[PBEsol] SnGe [F-43m], (110) surface, 6.5 Å film, hydrogen-capped: VBM depth below vacuum = 4.60 eV
[PET-MAD-S 1.6 (machine-learned potential)] CN4Nb4W [P3m1], phosphorus-on-carbon substitution (P_C), 1 in 4: ΔE_sub = 1.04 eV
[PBEsol] Ge2NiRu [P2_1], (100)-oriented surface, 14.1 Å film: workfunction = 4.47 eV
[PET-MAD-S 1.6+D3(BJ) (machine-learned potential)] Al2PSb [Cm]: bulk modulus = 64 GPa
[LDA] Al3AsP2 [Imm2], (100)-oriented surface, 7.8 Å film: calculated direct gap E_g,dir = 1.489 eV
[LDA] MoN2Ti [P6_3/mmc]: density of states within about 0.4 eV of the Fermi energy = 0.538 states/eV per atom
[HSE06@PBE] CNb2O2Se [P2_1], (100)-oriented surface, 16.3 Å film: electron affinity χ = 5.40 eV
[rev-vdW-DF2] GeSb2Se2Te2 [R3m] (remark: doubtful): average electron effective mass = 0.13 m_0
[MACE-MPA-0 (machine-learned potential)] CdLi [Fd-3m], manganese-on-lithium substitution (Mn_Li), 1 in 16: ΔE_sub = 1.31 eV
[PBE] FeNi2Zn [Pmmm], (110)-oriented surface, 6.1 Å film: density of states within about 0.2 eV of the Fermi energy = 0.717 states/eV per atom, degree of spin polarisation around E_F = -46.48 %, maximum local spin moment = 2.871 μ_B
[PBE+D3(BJ)] Hf2ZrS6 [P-3m1], As substituting for S (site 1 of 3), 1 in 24: ΔE_sub = 2.78 eV
[LDA] Sb2Te3 [R-3m], two-dimensional crystal, 3 layers: electron affinity χ = 4.36 eV
[rVV10] Ge8S2Se3Te3 [Pm], neutral Ge vacancy (site 5 of 8), 32-atom cell, from the pure elements: E_form = 0.98 eV
[HSE06] rhombohedral Al4C3 [R-3m]: calculated direct gap E_g,dir = 2.934 eV
[PBE] CoNi2Al3 [Cmmm], (100) surface, 4.0 Å film: workfunction = 4.88 eV
[PBE] Mo2Si6W [C222], (001)-oriented surface, 19.7 Å film (remark: doubtful: it includes the strain energy of another functional's geometry): surface energy per unit area = 1.93 J m⁻²
[LDA] Ge4Si [C2/m], (100)-oriented surface, 11.4 Å film, hydrogen-capped: electron affinity χ = 3.74 eV
[PBE] LaYO3 [P3m1], neutral O vacancy (site 3 of 9), 45-atom cell, from the pure elements (remark: doubtful: it includes the strain energy of another functional's geometry): E_form = 5.97 eV
[PBE] Nb3O8Ti [Cmmm], (010)-oriented surface, 10.4 Å film: surface energy per unit area = 0.57 J m⁻²
[r2SCAN+rVV10] Mo4Se7Te [P3m1], neutral vacancy on the selenium sublattice (V_Se) (site 3 of 7), 48-atom cell, from the pure elements (remark: doubtful: it includes the strain energy of another functional's geometry): E_form = 3.21 eV
[r2SCAN] HfMoN2 [P-6m2], neutral N vacancy (next to 3 Hf and 2 Mo), 32-atom cell: density of states within about 0.4 eV of the Fermi energy = 0.428 states/eV per atom
[r2SCAN] SnPtSe4 [Imma], (110) surface, 8.2 Å film: electron affinity χ = 5.26 eV
[LDA] TiWO5 [Pmn21], (100) surface, 3.8 Å film (remark: doubtful: it includes the strain energy of another functional's geometry): surface energy per unit area = 0.71 J m⁻²
[WC] BaSi4Sr [I-4m2], (100)-oriented surface, 6.7 Å film: density of states within about 0.2 eV of the Fermi energy = 0.404 states/eV per atom